{"compound": "Ga1 Ru4 Sc2 Tl1", "space_group": "No. 123", "method": "MS2", "DOS near EF (about ±0.2 eV) [states/eV per atom]": 1.106}
{"compound": "Bi1 Br1 Se1", "space_group": "No. 11", "system": "on the lattice of BiSeCl", "method": "HSE06+D3", "calculated band-gap energy [eV]": 1.8, "experiment": "unstrained Bi1 Br1 Se1 (Pnma): optical gap 1.5 eV (light polarised E parallel to c)"}
{"compound": "B2 Ba2 O6 Zn1", "space_group": "No. 166", "method": "HSE06@PBE", "calculated band-gap energy [eV]": 5.6}
{"compound": "Mg1 Pb1 Se5 Sn3", "space_group": "No. 8", "system": "-0.5% uniaxial strain along [001]", "method": "HSE", "calculated Eg (direct) [eV]": 0.761}